First-principles data

* the reaction Al(N(CH3)2)2(Me-amd)* → Al(N(CH3)2)(Me-amd)* + N(CH3)2* on Al-terminated NiAl(100), Me-amd: N,N'-dimethylacetamidinate: r2SCAN+rVV10//rev-vdW-DF2 (remark: the same calculation in rev-vdW-DF2 missed its lab check; the barrier may be far too high, as the path may not begin at the reactant's lowest pose; no saddle, as the path falls straight to the products) barrier along the proposed path, relative to the adsorbed reactant 0.93 eV, highest energy on the proposed pathway, relative to the vapor-phase reactant -3.44 eV
* SiCl$_{3}$N(CH$_{3}$)$_{2}$* → SiCl$_{2}$N(CH$_{3}$)$_{2}$* + Cl* on the Mo/Si-terminated (110) surface of tetragonal MoSi$_{2}$: r2SCAN+rVV10//rev-vdW-DF2 (remark: the same calculation in rev-vdW-DF2 missed its lab check; no saddle was found on the path) barrier along the proposed path, relative to the adsorbed reactant 0.00 eV, highest energy on the proposed pathway, relative to the vapor-phase reactant -1.53 eV